Ga$_4$Zn$_3$PtSr$_2$ in P-4m2, neutral $\mathrm{V_{Zn}}$ center (4-fold site), 30-atom cell by DFT-r2SCAN -> density of states within about 0.4 eV of the Fermi energy 0.422 states/eV per atom
CuNiAl12 in R-3 by PET-OMat-S (machine-learned potential) -> formation energy from the elements -0.07 eV/atom
Ga$_2$Al$_2$ZnPd$_3$Sr$_2$ in I2$_1$2$_1$2$_1$ by DFT-r2SCAN -> ρ$_{calc}$ 6.220 g cm⁻³, mean nearest-neighbour distance 2.706 angstrom, lattice parameter a 6.207 angstrom, b 6.228 angstrom, unit-cell edge length c 20.81 angstrom, mean Ga–neighbor distance (4 nearest neighbors) 2.562 angstrom
MoNbSi in P-62m, $\mathrm{Mn_{Mo}}$ center, 16.7% Mn by rSCAN -> density of states within about 0.4 eV of the Fermi energy 0.381 states/eV per atom
CoIr in I4$_1$/amd, (001)-oriented surface, 7.4 Å film by rVV10 -> density of states within about 0.2 eV of the Fermi energy 1.655 states/eV per atom, spin polarisation near the Fermi level -7.81 %, maximum atom-resolved spin moment 1.319 μB
ordered HfTa$_{1.5}$Nb$_{0.5}$C$_3$ in P-1 by MS-B86bl -> density of states within about 0.4 eV of the Fermi energy 0.280 states/eV per atom
In$_7$Y in Fm-3m, $\mathrm{Cd_{In}}$ center (next to 10 In and 2 Y), 1 in 28 by DFT-PBEsol -> density of states within about 0.4 eV of the Fermi energy 0.472 states/eV per atom
Pb$_2$Ca$_2$SbBiS in I4mm by DFT-PBEsol -> harmonic average of the effective mass of holes over crystal directions 0.381 mₑ, ω$_{max}$(Γ) of the simulation cell 389.9 cm⁻¹
LuSeO$_3$F in P2$_1$/m, (010)-oriented surface, 3.4 Å film by PET-OMat-S (machine-learned potential) -> surface formation energy 0.55 J m⁻²
α-PbO2-type GeO2 in Pbcn by DFT-PBEsol -> formation energy from the elements -1.76 eV/atom [measured: GeO2 (phase not stated): formation enthalpy -580 kJ/mol (298 K)]
Ir$_2$Hf$_2$La in I4/mmm, neutral $\mathrm{V_{Ir}}$ center, 25-atom cell by DFT-PBEsol -> density of states within about 0.4 eV of the Fermi energy 0.863 states/eV per atom
Sc5Te8 in C2/m, neutral Sc vacancy (site 1 of 3), 26-atom cell by WC -> density of states within about 0.4 eV of the Fermi energy 0.551 states/eV per atom
HfTeHI in R3m, 2D sheet, 2 layers by HSE06+D3(BJ) (remark: doubtful) -> IP 3.41 eV
ordered Hf$_{0.4}$Zr$_{0.6}$C in C2/m, (100)-oriented surface, 4.7 Å film by SevenNet-0 (machine-learned potential) -> surface formation energy 3.62 J m⁻²
GaAu$_2$MgBa in I-4m2, (100)-oriented surface, 4.4 Å film by PET-MAD-S 1.6 (machine-learned potential) -> surface formation energy 0.79 J m⁻²
Mo$_2$TaTi in P4mm, neutral $\mathrm{Ti_{Mo}}$ center (8-fold site), 32-atom cell by PBEsol+DMFT -> max. long-lived d moment (PM state) 0.188 μB, max. d-shell μ$_{inst}$ 1.765 μB
InSbS$_4$ in P2/m by r2SCAN+rVV10 -> atomic volume 23.0 Å3/atom
Co$_3$Si in P6$_3$/mmc, $\mathrm{Rh_{Co}}$ center, 1 in 18 by DFT-HSE06 -> substitutional energy -0.85 eV
α-LiIO$_3$, (10-10)-oriented surface, 18.7 Å film by DFT-PBEsol -> calculated lowest direct bandgap 3.538 eV
blossite (V$_2$Cu$_2$O$_7$), (010)-oriented surface, 10.2 Å film by DFT-PBEsol (remark: not the ground state) -> surface formation energy 0.41 J m⁻²
ordered Hf$_{0.5}$Ti$_{0.5}$Mn$_2$ in F-43m, neutral $\mathrm{Hf_{Ti}}$ center, 24-atom cell by MS2 (remark: doubtful) -> density of states within about 0.4 eV of the Fermi energy 0.658 states/eV per atom, spin polarisation near the Fermi level -2.89 %, total magnetic moment per cell 12.31 μB, maximum atom-resolved spin moment 1.042 μB
Sn$_3$Ti$_2$SSe$_9$ in Cm, 2D sheet, 1 layer by HSE06+D3(BJ) -> calculated energy gap 0.00 eV
tetragonal Heusler Rh$_2$MnSb, (100)-oriented surface, 8.2 Å film by r2SCAN+rVV10 (remark: doubtful: it includes the strain energy of another functional's geometry) -> surface formation energy 1.73 J m⁻²
WTa$_2$HfSi$_2$ in Fmm2, $\mathrm{Ge_{Si}}$ center, 1 in 12 by r2SCAN+SOC -> density of states within about 0.4 eV of the Fermi energy 0.525 states/eV per atom